{"compound": "a-In–Ga–Zn–O with cation ratio In:Ga:Zn = 4:2:3", "system": "O atom (neighbours Zn at 2.00 Å (which has 5 O), In at 2.11 Å (5 O), In at 2.12 Å (5 O), Ga at 2.15 Å (4 O); 2.66 Å from the defect) at an O vacancy holding one H (charge +1; as H on metal; the missing O was bonded to 2 In and 1 Ga; nearest metals Ga at 1.7 Å, In at 2.2 Å, In at 2.3 Å, Zn at 2.7 Å and Zn at 3.5 Å)", "method": "HSE06 on r²SCAN geometries", "remark": "such values missed their lab check; a learned potential made the glass", "quadrupole coupling C_Q of ¹⁷O [MHz]": -2.96, "field-gradient asymmetry η": 0.68}
{"compound": "MoO2F(a) → MoO2(a) + F(a) on the Mo(110) facet", "method": "RPBE//rev-vdW-DF2", "activation barrier from the adsorbed reactant [eV]": 0.79}
{"compound": "isolated neutral Cu–La diatomic system", "system": "lowest state found, impact parameter b = 0, vs. Ecm", "method": "scalar-relativistic Hartree-Fock", "remark": "not checked against measurements", "distance of closest approach (at 3000 eV) [Å]": 0.4595}
{"compound": "anatase-type TiO2–HfO2 superlattice with (100) stacking", "system": "1 and 1 cation planes in turn, stress-free, space group P21/m, the ideal anatase cell's axes", "method": "LDA", "remark": "not checked against measurements", "lattice constant a [Å]": 3.869, "lattice constant b [Å]": 3.823, "lattice constant c [Å]": 9.981, "volume per formula unit [Å³]": 36.87, "largest deviation of a cell angle from 90° [degrees]": 2.5}
{"compound": "an extra Ga atom in amorphous Si3N4", "system": "mean over cells' lowest sites", "method": "PBEsol on r²SCAN geometries", "remark": "not checked against measurements; a learned potential made the glass; the guest binds to a flaw of the glass in some cells", "transition level above valence band (+3/+1) [eV]": 0.59}
{"compound": "ZnO:Y (P63mc, [Y] = 1.2×10²¹ cm⁻³, 2.78% of Zn sites)", "system": "periodic charge-neutral doping, pristine r2SCAN lattice constants, SOC not included", "method": "LAK on r²SCAN geometries", "remark": "not checked against measurements", "number of free electrons per dopant": 1}
{"compound": "otherwise H-covered GaN(0001), with one In atom in the nearest like top site that isn't bonded to the site", "system": "reaction NH3(g) + CH3* → NH2* + CH4(g) (exchange with a surface group; the molecule's H atom bonds to the surface group's C atom, and the rest of the molecule stays on the surface) at a surface Ga atom, H on three top atoms in four, a neighbouring Ga bears H, 1.05 nm² cell", "method": "HSE06-D3(BJ)//r²SCAN+rVV10", "remark": "not checked against measurements; includes a rearrangement after desorption", "desorption energy of the gaseous product [eV]": -0.10}
{"compound": "ligand substitution [Mg(H2O)6]²⁺ + H3SiO4⁻ ⇄ [Mg(H3SiO4)(H2O)5]⁺ + H2O in aqueous medium", "system": "ligand, in any protonation state: silicate", "method": "PBE0-D3(BJ)/SMD//B3LYP-D4 with no outer waters", "remark": "the same calculation in ωB97M-V/SMD missed its lab check; the method's mean absolute error on like measurements is 8.8 log units", "log10 of the binding constant at 25 °C": 8.3}
{"compound": "monoclinic ZrO2, space group P21/c, with Ga on 3.12% and Nb on 3.12% of cation sites", "system": "fully relaxed Zr30GaNbO64 supercell, one special quasi-random structure", "method": "r²SCAN", "remark": "not checked against measurements", "mean optical permittivity": 4.89}
{"compound": "gas-phase ion-pair formation e⁻ + GeCl3(dmae) → GeCl2(dmae)⁺ + Cl⁻ + e⁻", "system": "dmae: 2-dimethylaminoethoxo", "method": "B2GP-PLYP-D3(BJ)//ωB97X-D3(BJ)", "remark": "not checked against measurements", "thermochemical threshold energy at 0 K [eV]": 5.81}
{"compound": "hydroxylated monoclinic ZrO2(-111) facet bearing 4.5 bridging OH groups per square nanometer", "system": "reaction O-[C3H9Si]* + HfCl4 → O-HfCl3* + [C3H9Si]Cl at a full inhibitor layer of (dimethylamino)trimethylsilane (bound by SiMe3(NMe2) + H* → SiC3H9* + C2H7N; 3.0 per nm²), less one molecule per cell,, supercell area of 1.33 nm²", "method": "optB88-vdW//r²SCAN+rVV10", "remark": "not checked against measurements", "transition-state energy (relative to the separated reactants) [eV]": -0.76, "activation barrier (from the adsorbed state) [eV]": 1.20, "reaction energy (from the separated reactants to the adsorbed products) [eV]": -2.31, "reaction energy (from the separated reactants to the separated products) [eV]": -1.33}
{"compound": "bare Ta(110) surface", "system": "ordered monolayer of the phosphonic acid C10H6F17O3P (R-PO(OH)2 → RPO3H* + ½ H2, R = 1H,1H,2H,2H-perfluorodecyl), 1-molecule cell, 3.26 molecules/nm²", "method": "BEEF-vdW on rev-vdW-DF2 geometries", "remark": "this kind of calculation missed its lab check; such changes were mostly too negative", "change in work function on coating [eV]": -1.74}
{"compound": "aqueous reaction of the OH⁻ ion with B(OH)2-OSi(OH)3 (a model cluster for borosilicate glass) that breaks the B–O bond", "system": "1 M etchant, 3 more waters treated explicitly, associative channel", "method": "LC-ωPBE-D3(BJ)/SMD//B3LYP-D4", "remark": "this method missed its lab check", "Gibbs energy barrier at 25 °C (largest rise from the reactants or any minimum reached first) [kJ/mol]": 49.8, "log10 of the Eyring rate per bond in s⁻¹ (25 °C, 1 mol/L of etchant)": 4.1}
{"compound": "clean W(100) surface", "system": "one impact of a neutral 8 eV He atom, incidence ⊥ surface, top-layer W 0.93 Å off the incident axis, another W 1.44 Å off it at depth 1.5 Å, slab T = 0 K, depth from the top host atom (+ below, − above)", "method": "r²SCAN molecular dynamics", "remark": "one trajectory, not a mean", "kinetic energy of the slab (at 90.5 fs) [eV]": 0.11}
{"compound": "rearranged form of amorphous InGaZnO4 with OH, after adsorbing 3.4 HF per nm²", "system": "removal of one surface atom as H2O(g), 1.16 nm² cell", "method": "rev-vdW-DF2//r²SCAN+rVV10", "remark": "not checked against measurements; a rebuilt layer, which a real surface needn't reach; an upper bound; one patch of a glass that a learned potential made", "removal energy (at the easiest site found, with any ligands taken from the surface) [eV]": 1.14}
{"compound": "bare Ru(0001)", "system": "trimethylaluminium adsorbed on a full inhibitor layer of (dimethylamino)trimethylsilane (bound by SiMe3(NMe2) → SiC5H14N* + ½ H2; 1.9 per nm²), 1.57 nm² cell", "method": "transition-state theory on r²SCAN+rVV10", "remark": "not checked against measurements; the inhibitors move aside, over an unknown barrier; with estimated vibrations", "Arrhenius activation energy of molecular desorption (250 °C) [eV]": 0.80, "log10 of the prefactor of molecular desorption in s⁻¹ (250 °C)": 18.5, "log10 of the rate constant of molecular desorption in s⁻¹ (150 °C)": 9.0, "log10 of the rate constant of molecular desorption in s⁻¹ (250 °C)": 10.8, "log10 of the rate constant of molecular desorption in s⁻¹ (350 °C)": 12.0}
{"compound": "Al on Ga's site with added H near the interface of amorphous Al2O3 on amorphous InGaZnO4", "system": "6.3 Å into the amorphous InGaZnO4 from interface 1", "method": "HISS", "remark": "one site in one model; includes a wider rearrangement of the stack; not checked against measurements", "binding energy (positive if bound) relative to a free H atom (Fermi level at the VBM of amorphous InGaZnO4) [eV]": 6.38, "binding energy (positive if bound) relative to a free H atom (Fermi level at mid-gap of amorphous InGaZnO4) [eV]": 4.60, "binding energy (positive if bound) relative to a free H atom (Fermi level at the CBM of amorphous InGaZnO4) [eV]": 2.83}
{"compound": "gas-phase dissociative ionization e⁻ + Ta(NEt)Cl3 → Ta(NEt)Cl2 + Cl⁺ + 2 e⁻", "method": "r²SCAN-D4//ωB97X-D3(BJ)", "remark": "not checked against measurements", "thermochemical threshold energy at 0 K [eV]": 17.98}
{"compound": "hydroxylated (010) β-Ga2O3 (OH coverage: 5.8 nm⁻² terminal, 5.8 nm⁻² bridging)", "system": "band of the O-H stretch of hydrogen-bonded OH bonded to two Ga (the 3rd highest in wavenumber of 4 such; 2 modes per cell), simulation cell of 1.4 nm²", "method": "GGA-PBEsol", "mean length of the stretching bonds [Å]": 1.015}
{"compound": "F adsorbed on free-standing single-layer GaS", "method": "HSE06", "remark": "the same atoms are lower as another defect; such sites, shapes and spins missed their lab check", "Bader charge of the F atom (charge 0) [e]": -0.74, "net spin moment (charge -1) [μB]": 0.0, "distance from the F atom to its nearest neighbour, Ga (charge -1) [Å]": 1.77, "height of the F atom above the sheet's outer atomic plane (charge -1) [Å]": 2.24, "Bader charge of the F atom (charge -1) [e]": -0.76}
{"compound": "an intermediate of the gas-phase ligand exchange Cu(hfac)(vtms) + AlH3 → CuH(vtms) + AlH2(hfac)", "system": "singlet, with both the old and the new bonds; hfac: hexafluoroacetylacetonate, vtms: vinyltrimethylsilane, SiC5H12", "method": "ωB97X-D3(BJ)", "Cu-O distance (bond that the reaction breaks) [Å]": 2.38, "Cu-O Mayer bond order (bond that the reaction breaks)": 0.07, "Al-H distance (bond that the reaction breaks) [Å]": 1.70, "Al-H Mayer bond order (bond that the reaction breaks)": 0.62, "Cu-H distance (bond that the reaction forms) [Å]": 1.72, "Cu-H Mayer bond order (bond that the reaction forms)": 0.32}
{"compound": "SiI2CH2CHCH2* → SiICH2CHCH2* + I* on the Si-terminated CoSi2(111) surface", "method": "rev-vdW-DF2", "remark": "this method missed its lab check", "activation barrier from the adsorbed reactant [eV]": 0.20}
{"compound": "one tin atom incorporated on the aluminum sublattice of IrAl at 4.4 Å below the Al/Ir-terminated (110) face", "method": "RPBE on rescaled rev-vdW-DF2 geometries", "remark": "the same calculation in rev-vdW-DF2 missed its lab check on pure metals", "substitution energy (Sn taken from solid α-Sn, Al returned to solid Al) [eV]": 2.90}
{"compound": "monoclinic hafnia", "system": "C-Si pair (C_O–Si_Hf), charge +2, at a 3-fold site of O, C1 symmetry, local vibrational mode: the highest of 2", "method": "PBEsol at r²SCAN's lattice", "remark": "its lab check passed, but had no case like this", "harmonic wavenumber [cm-1]": 1022}
{"compound": "gas-phase dissociative ionization e⁻ + InMe2(iPr) → InMe2⁺ + iPr + 2 e⁻", "method": "ωB97M-V//ωB97X-D3(BJ)", "remark": "not checked against measurements", "thermochemical threshold energy at 0 K [eV]": 8.11}
{"compound": "GaN(0001) with three OH and one H2O per four outermost Ga atoms, one on each", "system": "surface O atom (bonded to Ga, and to Mo of the adsorbate; 0.1 Å below the adsorbate-free surface's top heavy atom) beside the adsorbed product of the step O-H* + MoO2Cl2 → O-MoO2Cl* + HCl, adsorption density 0.95 nm⁻²", "method": "PBEsol ΔSCF on r²SCAN+rVV10 geometries", "remark": "its lab check passed, but had no case like this; the slab has an unscreened polarization field; the surface is metastable, as it has a lower form; the slab's own field lowers the top's lines by roughly 0.2 eV against the substrate's; the product may have lower forms", "core-level O 1s binding energy (from the vacuum level of the adsorbate-free surface, calibrated to one measured line) [eV]": 535.15}
{"compound": "magnesium oxide (MgO)", "space_group": "No. 225", "system": "struck Mg lattice atom, PKA bonded to 6 O, 184-atom supercell, T = 0 K, recoil about 3° off [211] and 37° from the direction to a bonded neighbor, impact parameter 1.1 Å with the O atom 3.5 Å ahead", "method": "r²SCAN molecular dynamics", "remark": "not checked against measurements", "energy stored in the relaxed damage (after a recoil of 56.3 eV) [eV]": 10.05, "energy stored in the relaxed damage (after a recoil of 61.6 eV) [eV]": 18.71}
{"compound": "2×2 adatom structure of clean Ge(111)", "system": "reaction SiH4(g) → SiH3* + H* (dissociative adsorption; SiH3 goes to the Ge rest atom and H to the Ge adatom) at an adatom and the nearest rest atom (bare Ge and bare Ge), surface supercell of 1.66 nm²", "method": "transition-state theory on HSE06-D3(BJ)//r²SCAN+rVV10", "remark": "r2SCAN+rVV10 missed its lab check on barriers", "log10 of the rate of crossing the barrier in s⁻¹ (from the gas at 1 Torr, per free site, 300 °C)": -1.8, "log10 of the rate of crossing the barrier in s⁻¹ (from the gas at 1 Torr, per free site, 400 °C)": -1.2, "log10 of the rate of crossing the barrier in s⁻¹ (from the gas at 1 Torr, per free site, 500 °C)": -0.7, "log10 of the rate constant of crossing the barrier in s⁻¹ (from the adsorbed state, 300 °C)": 3.5, "log10 of the rate constant of crossing the barrier in s⁻¹ (from the adsorbed state, 400 °C)": 4.5, "log10 of the rate constant of crossing the barrier in s⁻¹ (from the adsorbed state, 500 °C)": 5.2}
{"compound": "isolated neutral Fe–Sn diatomic system", "system": "lowest state found, classical two-body scattering using the repulsive portion of V(R), COM collision energy", "method": "scalar-relativistic PBE0", "remark": "not checked against measurements", "momentum-transfer cross section (at 100 eV) [Å²]": 4.44, "momentum-transfer cross section (at 300 eV) [Å²]": 2.75, "momentum-transfer cross section (at 1000 eV) [Å²]": 1.46, "momentum-transfer cross section (at 3000 eV) [Å²]": 0.778}
{"compound": "w-Al0.67Sc0.33N:Ga with Ga at 25% of cation sites", "system": "fully relaxed Al20Sc16Ga12N48 supercell, one special quasi-random structure", "method": "r²SCAN+rVV10", "volume per cation site [Å³]": 23.56, "c/a ratio": 1.551, "mean internal parameter u": 0.3909}
{"compound": "interstitially incorporated H2 molecule in amorphous indium-zinc oxide (In:Zn molar ratio of 1:5)", "system": "EF = E_CBM, with respect to H2(g)", "method": "DD-PBE0", "remark": "a learned potential made the glass; not checked against measurements", "standard deviation over sites beside voids of the formation energy (charge 0, where H2 stays whole) [eV]": 0.05}
{"compound": "Ta-doped antipolar o-HfO2 (Pbca) with 12.5% Ta and 3.12% compensating vacancies, both as fractions of the cation sites", "system": "fully relaxed Hf27Ta4O64 supercell, one special quasi-random structure", "method": "LDA", "remark": "not checked against measurements", "theoretical band gap (counting any defect levels) [eV]": 3.44}